## Heusler UNi$_2$Sn (110) surface, 4.5 Å thick
PBEsol results
density of electronic states g(E) within roughly 0.2 eV on either side of the Fermi level: 1.926 states/eV per atom
spin polarisation near the Fermi level: 58.24 %
highest spin magnetic moment among all atomic sites: 1.608 μB

## LaPdSi (I4$_1$md)
vdW-DF2 results
density of electronic states g(E) within roughly 0.2 eV on either side of the Fermi level: 0.609 states/eV per atom

## Ca$_2$Pd$_3$ (110) surface (Cmce), 4.7 Å thick
r2SCAN results
density of electronic states g(E) within roughly 0.2 eV on either side of the Fermi level: 0.265 states/eV per atom

## BaSrGe3 (Cmcm)
r2SCAN+SOC results
density of electronic states g(E) within roughly 0.2 eV on either side of the Fermi level: 0.501 states/eV per atom

## PbO2 (Pnma), (100) surface, 8.1 Å film
WC results
density of electronic states g(E) within roughly 0.2 eV on either side of the Fermi level: 0.235 states/eV per atom

## La$_3$Pt$_3$Ge (010) surface (P$\bar{1}$), 10.9 Å thick
HISS results
density of electronic states g(E) within roughly 0.2 eV on either side of the Fermi level: 0.581 states/eV per atom

## Sc$_2$Rh$_4$ZnSn (10$\bar{1}$0) surface (R$\bar{3}$m), 5.1 Å thick
r2SCAN results
density of electronic states g(E) within roughly 0.2 eV on either side of the Fermi level: 0.538 states/eV per atom

## PtPd5Ag4 (P4/mmm), (110) surface, 7.9 Å film
r2SCAN+SOC results
density of electronic states g(E) within roughly 0.2 eV on either side of the Fermi level: 0.726 states/eV per atom